Calculated properties

Calculations on thermal atomic layer deposition of ruthenium on Ru(10-15) from Ru(cymene)(chd), O3 and H2 dosed in that order (doses: 10 Pa for 2 s then 100 Pa for 10 s then 100 Pa for 10 s, with 5 s purges, chd: 1,3-cyclohexadiene, cymene: p-cymene) with a mean-field microkinetic model on r2SCAN+rVV10//rev-vdW-DF2 (worse than guessing on published processes) (remark: this model missed its lab check; every site acts as a step edge in the model; the precursor already loosens a ligand as it lands; the model has no sink for the precursor's carbon, so any that stays limits growth; no growth of Ru; that may be false, as this functional puts deposition too far uphill; not yet steady; a gap in growth may be false, as a full layer can jam in the model) yield a net Ru growth per cycle (200 °C) of 0.036 atoms/nm².